Within r²SCAN, an O vacancy with added H near the interface of amorphous SiO2 on amorphous InGaZnO4 (model 2) (1.2 Å into the amorphous InGaZnO4 from interface 1) (remark: one site in one model; the defect moves or rebonds away from this site; a nearby site is lower; a lower structure may be missing; the passivant doesn't stay bonded at the defect; an unsure charge correction; its depth differs with its charge; not checked against measurements) is found to have a binding energy (positive if bound) relative to a free H atom (Fermi level at the VBM of amorphous InGaZnO4) of 5.95 eV, a binding energy (positive if bound) relative to a free H atom (Fermi level at mid-gap of amorphous InGaZnO4) of 5.19 eV and a binding energy (positive if bound) relative to a free H atom (Fermi level at the CBM of amorphous InGaZnO4) of 4.44 eV. Within HISS, substitutional W on an In site with added H near the amorphous HfO2/amorphous In3GaZn2O8 interface (3.0 Å into the amorphous In3GaZn2O8 from interface 1) (remark: one site in one model; not checked against measurements) is found to have a binding energy (positive if bound) relative to a free H atom (charge +2 before and after) of 1.76 eV and a binding energy (positive if bound) relative to a free H atom (Fermi level at the CBM of amorphous In3GaZn2O8) of 2.31 eV.